Within DFT (r2SCAN), the (301) surface plane of tetragonal CuAl8 in I4/mmm is found to have a surface energy of 0.95 J/m2. The (101) surface of BaLa2O4 in Pnma was studied in DFT (r2SCAN), where its surface energy equals 0.88 J/m2.